First-principles data

Within HSE06-D3(BJ)//r2SCAN+rVV10, the reaction O-H* + SnMe(NMe2)3 → O-Sn(NMe2)3* + CH4 (first ligand exchange) on α-cristobalite SiO2(101) at a hydroxyl coverage of 4.9 nm⁻² (one OH per silanol Si) (slab area 1.63 nm² per cell) (remark: r2SCAN+rVV10 missed its lab check on barriers; a barrierless path may exist) is found to have a reaction barrier with respect to the adsorbed initial state of 1.60 eV, an E_TS relative to the separated reactants of 0.18 eV and a reverse activation energy relative to the adsorbed products of 2.02 eV.